DFT results

r2SCAN predicts that the C40 NbSi$_2$(0001) / NaCl-type TaN(111) (7 atomic planes, Ta termination) / C40 NbSi$_2$(0001) interface stack (stacking sequence from the bottom, 3:7:3 surface-cell match, coherency strain at most 0.6%, relative azimuthal rotation of close-packed rows between neighbours 17° then 17°) (remark: this method missed its lab check; an idealized interface; it has moments that may be an artifact) has a W$_{ad}$ of the TaN on the lower NbSi$_2$ of 4.63 J/m².